* hydroxylated monoclinic HfO2(001), with 7.6 bridging OH per nm², then modified (added HCl: 5.7 per nm²), recoil ejection of Cl from the surface, kick along the outward normal to the Cl atom, which has no covalent bonds to the surface and is outermost, 1.06 nm² cell at 0 K, one trajectory after a recoil of 5.597 eV: r2SCAN molecular dynamics greatest force pulling the Cl back 1.56 eV/Å, rise of the Cl at the greatest force 0.94 Å, angle of its flight from the normal (as the Cl comes clear) 5 degrees, kinetic energy of its lateral motion (as the Cl comes clear) 0.02 eV, kinetic energy of the slab (as the Cl comes clear) 0.14 eV, largest displacement in the slab (as the Cl comes clear) 0.74 Å